rhombohedral BaPbF$_{6}$ (barium hexafluoroplumbate) (space group R-3m), neutral lead self-interstitial ($\mathrm{Pb_{i}}$), in-plane strain: +1.6% biaxial, plane: (0001), cell size: 24 atoms, μ$_{i}$ = μ$_{i}$(pure element) / SevenNet-l3i5+D3(BJ) (machine-learned potential) / E$_{f}$: -2.1 eV
hexagonal NbSe$_{4}$W (space group P-6m2), neutral selenium vacancy ($\mathrm{V_{Se}}$) (next to 3 W), supercell size: 24 atoms, reference: pure elements / PET-OMat-S (machine-learned potential) (remark: doubtful: it includes the strain energy of another functional's geometry) / E$_{f}$: 3.5 eV
tetragonal CoNiSi$_{4}$ (space group P4/mmm), neutral nickel vacancy ($\mathrm{V_{Ni}}$), supercell size: 24 atoms, reference: pure elements / DFT-LDA (remark: doubtful: it includes the strain energy of another functional's geometry) / E$_{f}$: 2.7 eV
monoclinic ordered Ge$_{0.5}$Si$_{2.5}$N$_{4}$ (space group Pm), neutral nitrogen vacancy ($\mathrm{V_{N}}$) (site 1 of 8), supercell size: 28 atoms, reference: pure elements / DFT (PBE) (remark: doubtful) / E$_{f}$: 5.1 eV